{"compound": "hexagonal ZnAu", "space_group": "P-6m2, #187", "system": "on the lattice of AuAl", "method": "r2SCAN meta-GGA", "remark": "without LO-TO splitting", "highest Γ-point phonon frequency [cm^-1]": 150}
{"compound": "FeAsS", "space_group": "P21/c", "method": "r2SCAN meta-GGA", "shortest Fe–neighbor distance in the first coordination shell [Å]": 2.178, "maximum distance from Fe to its first-shell neighbors [Å]": 2.673}